DFT results

crystal, space group, expt., theory, result
VFeGa, I4mm, -, HSE, elastic constant C13 158.7 GPa; elastic constant C33 266.7 GPa; elastic constant C44 40.23 GPa; Hill-averaged Poisson ratio 0.340; longitudinal wave speed c_L in a polycrystal 6.163 km s⁻¹; transverse acoustic velocity v_T in polycrystalline form 3.034 km s⁻¹
Fe6BGe2, P-62m, -, GGA-PBEsol, elastic constant C13 148.4 GPa; elastic constant C33 246.6 GPa; elastic constant C44 124.8 GPa; maximum spin magnetic moment on a single atom 2.272 μB; Hill-averaged Poisson ratio 0.306; longitudinal wave speed c_L in a polycrystal 6.204 km s⁻¹
hexagonal NaK2P, "P63/mmc, hexagonal", -, GGA-PBEsol, elastic constant C13 9.51 GPa; elastic constant C33 31.82 GPa; elastic constant C44 10.71 GPa; Hill-averaged Poisson ratio 0.240; longitudinal wave speed c_L in a polycrystal 4.350 km s⁻¹; transverse acoustic velocity v_T in polycrystalline form 2.543 km s⁻¹
MnCo2Pt9, P4/mmm, -, r²SCAN, elastic constant C13 189.5 GPa; elastic constant C33 331.9 GPa; elastic constant C44 115.9 GPa; maximum spin magnetic moment on a single atom 4.142 μB; Hill-averaged Poisson ratio 0.323; longitudinal wave speed c_L in a polycrystal 4.484 km s⁻¹
tetragonal Ni4Rh, "I4/mmm, tetragonal", -, r²SCAN, elastic constant C13 177.2 GPa; elastic constant C33 296.1 GPa; elastic constant C44 150.7 GPa; maximum spin magnetic moment on a single atom 0.877 μB; orbital contribution to the magnetic moment of the most magnetic element 0.059 μB; Hill-averaged Poisson ratio 0.289
tetragonal ordered Hg0.25Zn0.75Se, "P-4m2, tetragonal", -, r²SCAN, elastic constant C13 51.48 GPa; elastic constant C33 83.91 GPa; elastic constant C44 33.06 GPa; Hill-averaged Poisson ratio 0.323; longitudinal wave speed c_L in a polycrystal 3.928 km s⁻¹; transverse acoustic velocity v_T in polycrystalline form 2.009 km s⁻¹
tetragonal Ir3FeZr4, "I4/mmm, tetragonal", -, r²SCAN, elastic constant C13 151.1 GPa; elastic constant C33 225.6 GPa; elastic constant C44 55.11 GPa; maximum spin magnetic moment on a single atom 2.225 μB; Hill-averaged Poisson ratio 0.376; longitudinal wave speed c_L in a polycrystal 4.574 km s⁻¹
tetragonal AuPd2Ta, "I4/mmm, tetragonal", -, r²SCAN, elastic constant C13 175.8 GPa; elastic constant C33 307.6 GPa; elastic constant C44 103.3 GPa; Hill-averaged Poisson ratio 0.344; longitudinal wave speed c_L in a polycrystal 4.573 km s⁻¹; transverse acoustic velocity v_T in polycrystalline form 2.231 km s⁻¹
rhombohedral CdTe, "R-3m, rhombohedral", "CdTe (zincblende, F-43m): Poisson's ratio 0.41", DFT-LDA, elastic constant C13 18.03 GPa; elastic constant C33 38.88 GPa; elastic constant C44 12.90 GPa; Hill-averaged Poisson ratio 0.307
rhombohedral BiSr2I, "R-3m, rhombohedral", -, r²SCAN, elastic constant C13 13.84 GPa; elastic constant C33 31.26 GPa; elastic constant C44 13.52 GPa; Hill-averaged Poisson ratio 0.249; longitudinal wave speed c_L in a polycrystal 2.820 km s⁻¹; transverse acoustic velocity v_T in polycrystalline form 1.631 km s⁻¹
hexagonal TaS, "P63/mmc, hexagonal", -, GGA-PBEsol, elastic constant C13 167.9 GPa; elastic constant C33 365.8 GPa; elastic constant C44 189.9 GPa; Hill-averaged Poisson ratio 0.292; longitudinal wave speed c_L in a polycrystal 5.502 km s⁻¹; transverse acoustic velocity v_T in polycrystalline form 2.980 km s⁻¹
stannite Cu2CdSiTe4, I-42m, -, r²SCAN, elastic constant C13 46.40 GPa; elastic constant C33 70.62 GPa; elastic constant C44 33.17 GPa; Hill-averaged Poisson ratio 0.315; longitudinal wave speed c_L in a polycrystal 3.931 km s⁻¹; transverse acoustic velocity v_T in polycrystalline form 2.044 km s⁻¹